{"compound": "HfF4(100) with one added HfF4 unit", "system": "ligand transfer F* + Hhfac → hfac* + HF, which hands hfac to the added Hf atom (originally bonded to 6 F), 1.52 nm² cell", "method": "ωB97M-V//r2SCAN+rVV10", "remark": "r2SCAN+rVV10 missed its lab check on barriers; a lower path may exist", "activation barrier (from the adsorbed state) [eV]": 0.77, "transition-state energy (relative to the separated reactants) [eV]": -0.49, "reverse barrier (from the adsorbed products) [eV]": 0.35}
{"compound": "Si(100)-2×1 with each dimer capped by one NH2 and one H and all NH2 aligned along one side of the row", "system": "etch step (*Si)2(*SiH)Si(NH2) + HF(g) → (*Si)2(*SiH)SiF + NH3(g) (HF replacing NH2), 1.18 nm² cell", "method": "HSE06-D3(BJ)//r2SCAN+rVV10 with a CCSD(T) cluster correction", "remark": "r2SCAN+rVV10 missed its lab check on barriers", "activation barrier (from the adsorbed state) [eV]": 0.51, "transition-state energy (relative to the separated reactants) [eV]": -0.14, "reverse barrier (from the adsorbed products) [eV]": 0.99}
{"compound": "amorphous WO3 with an OH density of 4.1 nm⁻², as a model of native W oxide", "system": "reaction C2H3O2* + H2O → AcOH + OH* at a full inhibitor layer of acetic acid (bound by AcOH + OH* → C2H3O2* + H2O; 3.4 per nm²), 1.46 nm² cell", "method": "rev-vdW-DF2//r2SCAN+rVV10", "remark": "r2SCAN+rVV10 missed its lab check on layers' densities and losses; a higher saddle may lie on the way; one patch of a glass that a learned potential made; other bonds change too", "activation barrier (from the adsorbed state) [eV]": 1.79}
{"compound": "amorphous Si3N4 with surface densities of 4.3 NH2 and 4.3 NH per nm²", "system": "reaction [C2H3O2]* + Hf(NEtMe)4 → NEtMe* + [C2H3O2]Hf(NEtMe)3 (Hf(NEtMe)4 = tetrakis(ethylmethylamido)hafnium) at a full inhibitor layer of acetic acid (bound by AcOH + NH2* → C2H3O2* + NH3; 4.3 per nm²), 1.16 nm² cell", "method": "HSE06-D3(BJ)//r2SCAN+rVV10", "remark": "not checked against measurements; crowded by its periodic images; from a constrained structure, not a true saddle; its edge-sharing tetrahedra may be unusually reactive; one patch of a glass that a learned potential made; the slab has a lower form", "activation barrier (from the adsorbed state) [eV]": 2.89}